Calculated properties

r²SCAN run on tetragonal Ba4PSb (P4/mmm, #123) finished: bulk resistivity at room temperature = 73.3 uOhm cm
GGA-PBEsol run on rhombohedral Cu3La2Ru (R-3m, #166) finished: bulk resistivity at room temperature = 83.9 uOhm cm
GGA-PBEsol run on CaCu2Al (P63/mmc) finished: bulk resistivity at room temperature = 6.8 uOhm cm
GGA-PBEsol run on tetragonal SnTiZr (P4/nmm, #129) finished: bulk resistivity at room temperature = 40.4 uOhm cm
r²SCAN run on tetragonal AgPd5Se (P4/mmm, #123) finished: bulk resistivity at room temperature = 12.4 uOhm cm
GGA-PBEsol run on CaLaS2 (R-3m), on the lattice of CaYS2 finished: bulk resistivity at room temperature = 19.2 uOhm cm
r²SCAN run on tetragonal La2NSc2Si2 (I4/mmm, #139) finished: bulk resistivity at room temperature = 160.6 uOhm cm
GGA-PBEsol run on orthorhombic PTiW (Pmmn, #59) finished: bulk resistivity at room temperature = 50.7 uOhm cm
GGA-PBEsol run on Ta2ZrGe6 (C222) finished: bulk resistivity at room temperature = 18.3 uOhm cm
r²SCAN run on SrCu3Si2 (P6/mmm) finished: bulk resistivity at room temperature = 18.6 uOhm cm
r²SCAN run on orthorhombic AgAuRhY (Pmmm, #47) finished: bulk resistivity at room temperature = 7.2 uOhm cm
GGA-PBEsol run on NbPd6Sb (P4/mmm) finished: bulk resistivity at room temperature = 43.6 uOhm cm
GGA-PBEsol run on cubic Cu2GaTi (Fm-3m, #225) finished: bulk resistivity at room temperature = 19.2 uOhm cm
r²SCAN run on PtLi2Cu4 (I4/mmm) finished: bulk resistivity at room temperature = 7.1 uOhm cm
GGA-PBEsol run on rock-salt ZrN (Fm-3m) finished: bulk resistivity at room temperature = 11.2 uOhm cm; vs expt.: resistivity 13.6 μΩ cm (NaCl type, 298 K)
r²SCAN run on VTa4 (R-3m) finished: bulk resistivity at room temperature = 26.2 uOhm cm
r²SCAN run on orthorhombic N4NbTa2Zr (Pmm2, #25), constrained to the HfZrTa2N4 lattice finished: bulk resistivity at room temperature = 30.5 uOhm cm
GGA-PBEsol run on δ-AuSn finished: bulk resistivity at room temperature = 10.8 uOhm cm; vs expt.: resistivity 10 μΩ cm (nickel arsenide structure, 298 K, approximate)
r²SCAN run on rhombohedral AuBaZn2 (R3m, #160) finished: bulk resistivity at room temperature = 32.8 uOhm cm
GGA-PBEsol run on tetragonal GaHfRh2 (I4/mmm, #139) finished: bulk resistivity at room temperature = 13.9 uOhm cm
GGA-PBEsol run on MoAlB4 (P6/mmm) finished: bulk resistivity at room temperature = 23.7 uOhm cm
GGA-PBEsol run on monoclinic MoP3TaV (Cm, #8) finished: bulk resistivity at room temperature = 22.1 uOhm cm
GGA-PBEsol run on tetragonal Ag2AuBaPt (I4mm, #107), constrained to the BaMg2PtAu lattice finished: bulk resistivity at room temperature = 14.9 uOhm cm
GGA-PBEsol run on Mo2IrNi (Pmm2) finished: bulk resistivity at room temperature = 15.3 uOhm cm
GGA-PBEsol run on cubic Au3Zn (Pm-3m, #221) finished: bulk resistivity at room temperature = 14.6 uOhm cm
r²SCAN run on CaTiIr2 (P4/mmm) finished: bulk resistivity at room temperature = 5.2 uOhm cm
r²SCAN run on TaW2ReP4 (C2) finished: bulk resistivity at room temperature = 22.0 uOhm cm
r²SCAN run on orthorhombic NbSi2TaW2 (Fmm2, #42) finished: bulk resistivity at room temperature = 51.0 uOhm cm
GGA-PBEsol run on rhombohedral BaGaPdSr (R3m, #160) finished: bulk resistivity at room temperature = 59.7 uOhm cm
GGA-PBEsol run on hexagonal AsHf4N2Te (P-6m2, #187), constrained to the Hf4C2AsTe lattice finished: bulk resistivity at room temperature = 37.2 uOhm cm
r²SCAN run on tetragonal AlHf2Ti (P4/mmm, #123) finished: bulk resistivity at room temperature = 45.4 uOhm cm
GGA-PBEsol run on orthorhombic Mo5Nb3 (Cmmm, #65) finished: bulk resistivity at room temperature = 4.4 uOhm cm